{"compound": "amorphous SiO2 with 4.1 OH/nm²", "system": "band of the bend of OH bonded to Si (mixed with the rock of CH3 bonded to N; antisymmetric N-C stretch of CH3 bonded to N; the higher in wavenumber of 2 such; one mode per cell) at the reacting site before the step O-H* + O-SiMe2(NMe2)* → (O)2SiMe2* + HNMe2 (earlier: SiMe2(NMe2)2 binds at O-H and loses NMe2 as HNMe2), 1.5 nm² supercell", "method": "r²SCAN+rVV10", "remark": "such values missed their lab check in r2SCAN+rVV10; one small patch, and a learned potential made the glass", "harmonic frequency [1/cm]": 1143}
{"compound": "clean Si(001)-(2×1) surface", "system": "band of the symmetric B-H stretch of BH2 bonded to Si and Sn (one mode per cell) at the reacting site after the step BH3(g) → BH2* + H* (at the two atoms of one dimer (bare Si and bare Sn)), 2.4 nm² supercell", "method": "DFT (PBEsol)", "remark": "the product may have lower forms", "harmonic frequency [1/cm]": 2437}
{"compound": "(001) facet of monoclinic HfO2 hydroxylated to 7.6 bridging OH sites per nm²", "system": "band of the bend of OH bonded to two Hf and Mo (the lower in wavenumber of 2 such; one mode per cell) at the reacting site before the step O-H* + O-MoO2Cl* → (O)2MoO2* + HCl (earlier: MoO2Cl2 binds at O-H and loses Cl as HCl), 1.1 nm² supercell", "method": "rev-vdW-DF2", "remark": "such values missed their lab check in r2SCAN+rVV10; less sure, as it couples to atoms that were held", "harmonic frequency [1/cm]": 583}